Computed values

- low-density amorphous InGaZnO4 (5.53 g/cm³), O atom (bonded to 1 In, 1 Ga and 1 Zn; to 1 In, 1 Ga and 2 Zn without the defect; 1.59 Å from the defect) at interstitial H (charge -1; as a hydroxyl; nearest metals Zn at 2.4 Å, Zn at 2.5 Å, Zn at 2.7 Å, In at 3.2 Å and Ga at 3.3 Å): r2SCAN meta-GGA (remark: not checked against measurements; a learned potential made the glass; it may ionize in a larger cell; metals trap two of the electrons, and in HSE06 such forms are almost never as stable as charge +1; includes a lasting rearrangement of the glass; without the cell's charged background, about 0.2 eV higher per unit of positive charge; with the core hole its sign may differ) O 1s binding energy shift without final-state effects, relative to the O average in the defect-free film -0.17 eV, initial-state ΔBE(O 1s) vs. the same atom without the defect -0.57 eV
- amorphous InGaZnO_x (In/Ga/Zn molar ratio 2/1/1), O atom (bonded to 2 In and 2 Zn; 3.42 Å from the defect) at interstitial H (charge -1; as a hydroxyl; nearest metals Zn at 2.5 Å, Ga at 2.8 Å, In at 2.8 Å, In at 3.0 Å and In at 3.0 Å): r2SCAN meta-GGA (remark: not checked against measurements; a learned potential made the glass; it may ionize in a larger cell; metals trap two of the electrons, and in HSE06 such forms are almost never as stable as charge +1; without the cell's charged background, about 0.2 eV higher per unit of positive charge; with the core hole its sign may differ) O 1s binding energy shift without final-state effects, relative to the O average in the defect-free film -0.47 eV, initial-state ΔBE(O 1s) vs. the same atom without the defect -0.58 eV
- amorphous InGaZnO_x (In/Ga/Zn molar ratio 5/1/6), O atom (bonded to 1 In and 3 Zn; 3.18 Å from the defect) at interstitial H (charge -1; as H on metal; nearest metals Zn at 1.7 Å, Zn at 1.7 Å, Ga at 2.8 Å, Zn at 3.0 Å and In at 3.1 Å): r2SCAN meta-GGA (remark: not checked against measurements; a learned potential made the glass; usually not the lowest form at this charge; without the cell's charged background, about 0.2 eV higher per unit of positive charge; with the core hole its sign may differ) O 1s binding energy shift without final-state effects, relative to the O average in the defect-free film 0.31 eV, initial-state ΔBE(O 1s) vs. the same atom without the defect 0.21 eV
- amorphous InGaZnO_x (In/Ga/Zn molar ratio 3/1/2), O atom (bonded to 2 In and 1 Ga; 2.82 Å from the defect) at an O vacancy (charge +2; the missing O was bonded to 3 In and 1 Zn; nearest metals In at 2.4 Å, In at 2.5 Å, In at 2.6 Å, Zn at 2.8 Å and In at 3.5 Å): r2SCAN meta-GGA (remark: not checked against measurements; a learned potential made the glass; without the cell's charged background, about 0.2 eV higher per unit of positive charge; with the core hole its sign may differ) O 1s binding energy shift without final-state effects, relative to the O average in the defect-free film -0.32 eV, initial-state ΔBE(O 1s) vs. the same atom without the defect 0.29 eV
- amorphous InGaZnO_x (In/Ga/Zn molar ratio 1/2/1), O atom (bonded to 3 Ga; 2.80 Å from the defect) at interstitial H (charge -1; as a hydroxyl; nearest metals Ga at 2.5 Å, Ga at 2.6 Å, Ga at 2.6 Å, In at 2.7 Å and Ga at 3.4 Å): r2SCAN meta-GGA (remark: not checked against measurements; a learned potential made the glass; metals trap two of the electrons, and in HSE06 such forms are almost never as stable as charge +1; includes a lasting rearrangement of the glass; without the cell's charged background, about 0.2 eV higher per unit of positive charge; with the core hole its sign may differ) O 1s binding energy shift without final-state effects, relative to the O average in the defect-free film 0.37 eV, initial-state ΔBE(O 1s) vs. the same atom without the defect 0.17 eV
- amorphous InGaZnO_x (In/Ga/Zn molar ratio 1/1/4), O atom (bonded to 1 In, 1 Ga and 2 Zn; 3.38 Å from the defect) at an O vacancy (charge 0; the missing O was bonded to 4 Zn; nearest metals Zn at 1.5 Å, Zn at 1.8 Å, Zn at 1.9 Å, Zn at 2.8 Å and Zn at 3.3 Å): r2SCAN meta-GGA (remark: not checked against measurements; a learned potential made the glass; with the core hole its sign may differ) O 1s binding energy shift without final-state effects, relative to the O average in the defect-free film 0.25 eV, initial-state ΔBE(O 1s) vs. the same atom without the defect 0.15 eV
- amorphous InGaZnO_x (In/Ga/Zn molar ratio 4/2/3), O atom (bonded to 2 In, 1 Ga and 1 Zn; 3.73 Å from the defect) at interstitial H (charge -1; as H on metal; nearest metals In at 1.8 Å, In at 2.0 Å, Ga at 2.1 Å, In at 2.6 Å and In at 3.5 Å): r2SCAN meta-GGA (remark: not checked against measurements; a learned potential made the glass; usually not the lowest form at this charge; without the cell's charged background, about 0.2 eV higher per unit of positive charge; with the core hole its sign may differ) O 1s binding energy shift without final-state effects, relative to the O average in the defect-free film -0.07 eV, initial-state ΔBE(O 1s) vs. the same atom without the defect 0.00 eV
- amorphous In-Zn oxide (In:Zn = 1:1), O atom (bonded to 2 In and 2 Zn; 3.09 Å from the defect) at an O vacancy (charge +2; the missing O was bonded to 3 In; nearest metals In at 1.9 Å, In at 2.1 Å, In at 2.6 Å, Zn at 2.9 Å and Zn at 3.3 Å): r2SCAN meta-GGA (remark: not checked against measurements; a learned potential made the glass; without the cell's charged background, about 0.2 eV higher per unit of positive charge; with the core hole its sign may differ) O 1s binding energy shift without final-state effects, relative to the O average in the defect-free film 0.36 eV, initial-state ΔBE(O 1s) vs. the same atom without the defect 0.12 eV
- amorphous InGaZnO_x (In/Ga/Zn molar ratio 5/1/3), O atom (bonded to 3 In; 3.15 Å from the defect) at interstitial H (charge +1; as a hydroxyl; nearest metals In at 2.6 Å, Zn at 2.6 Å, In at 2.6 Å, In at 2.6 Å and In at 2.7 Å): r2SCAN meta-GGA (remark: not checked against measurements; a learned potential made the glass; without the cell's charged background, about 0.2 eV higher per unit of positive charge; with the core hole its sign may differ) O 1s binding energy shift without final-state effects, relative to the O average in the defect-free film -0.32 eV, initial-state ΔBE(O 1s) vs. the same atom without the defect 0.09 eV
- amorphous In-Ga-Zn oxide (In:Ga:Zn = 3:1:1), O atom (bonded to 2 In and 1 Ga; to 3 In and 1 Ga without the defect; 3.28 Å from the defect) at interstitial H (charge -1; as a hydroxyl; nearest metals In at 2.7 Å, In at 2.7 Å, In at 2.9 Å, In at 3.0 Å and Ga at 3.0 Å): r2SCAN meta-GGA (remark: not checked against measurements; a learned potential made the glass; metals trap two of the electrons, and in HSE06 such forms are almost never as stable as charge +1; without the cell's charged background, about 0.2 eV higher per unit of positive charge; with the core hole its sign may differ) O 1s binding energy shift without final-state effects, relative to the O average in the defect-free film 0.34 eV, initial-state ΔBE(O 1s) vs. the same atom without the defect -0.43 eV
- amorphous In-Zn oxide (In:Zn = 5:1), O atom (bonded to 3 In and 1 Zn; 2.89 Å from the defect) at an O vacancy holding one H (charge -1; as H on metal; the missing O was bonded to 3 In; nearest metals In at 1.9 Å, In at 2.0 Å, In at 2.4 Å, In at 2.7 Å and Zn at 4.0 Å): r2SCAN meta-GGA (remark: not checked against measurements; a learned potential made the glass; the structure isn't a minimum in HSE06; it may ionize in a larger cell; metals trap two of the electrons, and in HSE06 such forms are almost never as stable as charge +1; without the cell's charged background, about 0.2 eV higher per unit of positive charge; with the core hole its sign may differ) O 1s binding energy shift without final-state effects, relative to the O average in the defect-free film -0.36 eV, initial-state ΔBE(O 1s) vs. the same atom without the defect -0.10 eV
- amorphous InGaZnO_x (In/Ga/Zn molar ratio 1/3/2), O atom (bonded to 3 Ga; 3.56 Å from the defect) at an O vacancy holding one H (charge +1; as H on metal; the missing O was bonded to 2 Ga and 1 Zn; nearest metals Ga at 2.0 Å, Ga at 2.0 Å, Zn at 2.9 Å, Ga at 3.2 Å and Ga at 3.3 Å): r2SCAN meta-GGA (remark: not checked against measurements; a learned potential made the glass; without the cell's charged background, about 0.2 eV higher per unit of positive charge; with the core hole its sign may differ) O 1s binding energy shift without final-state effects, relative to the O average in the defect-free film 0.44 eV, initial-state ΔBE(O 1s) vs. the same atom without the defect -0.02 eV
- amorphous InGaZnO_x (In/Ga/Zn molar ratio 2/1/3), O atom (bonded to 1 In, 1 Ga and 2 Zn; to 1 Ga and 2 Zn without the defect; 3.41 Å from the defect) at interstitial H (charge +1; as a hydroxyl; nearest metals Zn at 2.3 Å, Zn at 2.4 Å, Ga at 2.5 Å, In at 2.9 Å and In at 2.9 Å): r2SCAN meta-GGA (remark: not checked against measurements; a learned potential made the glass; without the cell's charged background, about 0.2 eV higher per unit of positive charge; with the core hole its sign may differ) O 1s binding energy shift without final-state effects, relative to the O average in the defect-free film 0.35 eV, initial-state ΔBE(O 1s) vs. the same atom without the defect -0.01 eV
- amorphous InGaZnO_x (In/Ga/Zn molar ratio 2/1/2), O atom (bonded to 2 In and 1 Ga; 3.17 Å from the defect) at an O vacancy (charge +2; the missing O was bonded to 1 In and 3 Zn; nearest metals Zn at 1.8 Å, Zn at 2.7 Å, In at 3.1 Å, Zn at 3.5 Å and Ga at 3.6 Å): r2SCAN meta-GGA (remark: not checked against measurements; a learned potential made the glass; includes a lasting rearrangement of the glass; without the cell's charged background, about 0.2 eV higher per unit of positive charge; with the core hole its sign may differ) O 1s binding energy shift without final-state effects, relative to the O average in the defect-free film -0.14 eV, initial-state ΔBE(O 1s) vs. the same atom without the defect -0.26 eV
- non-crystalline Ga-Zn oxide of metal composition Ga:Zn = 1:2, O atom (bonded to 2 Ga and 1 Zn; 2.71 Å from the defect) at interstitial H (charge -1; as a hydroxyl; nearest metals Ga at 2.4 Å, Zn at 2.5 Å, Zn at 2.5 Å, Zn at 2.6 Å and Zn at 3.0 Å): r2SCAN meta-GGA (remark: not checked against measurements; a learned potential made the glass; it may ionize in a larger cell; metals trap two of the electrons, and in HSE06 such forms are almost never as stable as charge +1; without the cell's charged background, about 0.2 eV higher per unit of positive charge; with the core hole its sign may differ) O 1s binding energy shift without final-state effects, relative to the O average in the defect-free film 0.24 eV, initial-state ΔBE(O 1s) vs. the same atom without the defect -0.15 eV
- non-crystalline In-Ga oxide of metal composition In:Ga = 1:2, O atom (bonded to 3 In and 1 Ga; 3.44 Å from the defect) at interstitial H (charge -1; as H on metal; nearest metals Ga at 1.8 Å, In at 1.9 Å, In at 2.7 Å, Ga at 2.9 Å and Ga at 3.4 Å): r2SCAN meta-GGA (remark: not checked against measurements; a learned potential made the glass; usually not the lowest form at this charge; without the cell's charged background, about 0.2 eV higher per unit of positive charge; with the core hole its sign may differ) O 1s binding energy shift without final-state effects, relative to the O average in the defect-free film 0.30 eV, initial-state ΔBE(O 1s) vs. the same atom without the defect -0.01 eV